molybdenum cluster (n = 2) on a bare IrO2(110) substrate, lowest flat-lying form
functional: r2SCAN+rVV10
remark: may include a change of the surface itself; the thin slab distorts
d_min(Mo-Mo) in the cluster: 2.62 angstrom
closest contact with a surface O atom: 1.96 angstrom
Bader net charge on the supported cluster (positive = electron-deficient): 2.52 e
total Hirshfeld spin moment of the cluster: 0.2 Bohr magnetons
adhesion energy of the cluster to the support, without cluster relaxation energy (positive = attractive): 9.31 eV